Simulation summary

| Formula | Space group | Theory | Remark | ω_max(Γ) [cm-1] |
|---|---|---|---|---|
| Sr3In2As4 | C2/c | r2SCAN+rVV10 | without LO-TO splitting | 229 |
| C4H7KO6 | Cc | r2SCAN+rVV10 | without LO-TO splitting | 3491 |
| Ca3Sb2 | P-3m1 | r2SCAN+rVV10 | without LO-TO splitting | 202 |
| Bi₄Ba₈H₂O | I4/mmm | r2SCAN+rVV10 | has imaginary modes; without LO-TO splitting | 851 |